{"formula": "N on Si's site near the interface of SiO2 on Si(001) (model 3)", "case": "within non-crystalline SiO2, 0.8 Å from interface no. 1", "xc": "HSE06 hybrid DFT", "remark": "one site in one model; includes a wider rearrangement of the stack; its rebonding leaves an atom further out short of a bond; this method missed its lab check", "transition level above valence band of Si (+1/0) [eV]": 0.39, "transition level above valence band of Si (0/-1) [eV]": 0.90}
{"formula": "O interstitial near the interfaces of HfO2 on SiO2 on Si(001)", "case": "0.8 Å into the Si from interface 1, the upper (001) face of Si against SiO2, bonded to 2 Si at charge 0, bonded to 2 Si at charge -2", "xc": "HSE06 hybrid DFT", "remark": "one site in one model; the defect moves or rebonds away from this site; not converged with the cell's size; its depth differs with its charge; this method missed its lab check", "transition level above valence band of Si (0/-2) [eV]": 1.02, "transition level below conduction band of Si (0/-2) [eV]": 0.11, "transition level above valence band of amorphous SiO2 (0/-2) [eV]": 4.89, "transition level below conduction band of amorphous SiO2 (0/-2) [eV]": 2.58, "transition level above valence band of amorphous HfO2 (0/-2) [eV]": 4.22, "transition level below conduction band of amorphous HfO2 (0/-2) [eV]": 1.34}
{"formula": "silicon vacancy close to the Si(001)/HfO2 interface", "case": "3.0 Å into the Si from interface 2, the lower (001) face of Si against HfO2, at a site bonded to 4 Si", "xc": "TASK", "remark": "one site in one model; one charge is only metastable; a nearby site is lower; a lower state of another sort isn't counted; not converged with the cell's size; a broken-symmetry spin state; the same calculation in HSE06 missed its lab check", "transition level above valence band of Si (+1/0) [eV]": -0.09}
{"formula": "N interstitial near the Si(001) interface with Si4O5N2", "case": "interface 2, 1.5 Å deep in Si, 3 bonded Si neighbours when charged +1, 2 when charged -1", "xc": "HSE06 hybrid DFT", "remark": "one site in one model; includes a wider rearrangement of the stack; its rebonding leaves an atom further out short of a bond; this method missed its lab check", "transition level above valence band of Si (0/-1) [eV]": 0.89, "transition level below conduction band of Si (0/-1) [eV]": 0.23, "transition level above valence band of amorphous Si4O5N2 (0/-1) [eV]": 3.10, "transition level below conduction band of amorphous Si4O5N2 (0/-1) [eV]": 2.90}
{"formula": "oxygen vacancy near the Si2N2O/Si(001) interface", "case": "distance to interface 1 = 1.9 Å, in a-Si2N2O, Si coordination number 2", "xc": "HSE06 hybrid DFT", "remark": "one site in one model; one charge is only metastable; this method missed its lab check", "transition level above valence band of Si (+2/0) [eV]": -0.79, "transition level below conduction band of Si (+2/0) [eV]": 1.91, "transition level above valence band of amorphous Si2N2O (+2/0) [eV]": 0.78, "transition level below conduction band of amorphous Si2N2O (+2/0) [eV]": 4.23, "transition level above valence band of Si (+1/0) [eV]": -2.06, "transition level below conduction band of Si (+1/0) [eV]": 3.19}
{"formula": "H interstitial near the Si(001) interface with Si3N4", "case": "distance to interface 1 = 0.4 Å, in a-Si3N4, CN(N) = 1 at q = +1, CN(Si) = 1 at q = -1", "xc": "r2SCAN meta-GGA", "remark": "one site in one model; its depth differs with its charge; the same calculation in HSE06 missed its lab check", "transition level above valence band of Si (+1/-1) [eV]": 0.70}
{"formula": "a Si dangling bond (backed by two Si and one O) with As in place of the Si near the interface of Al2O3 on Si(001)", "case": "0.6 Å into the Si from interface 2, the lower (001) face of Si against Al2O3", "xc": "HISS", "remark": "one site in one model; the same calculation in HSE06 missed its lab check", "transition level above valence band of Si (0/-1) [eV]": 0.10, "transition level above valence band of Si (-1/-2) [eV]": 1.30}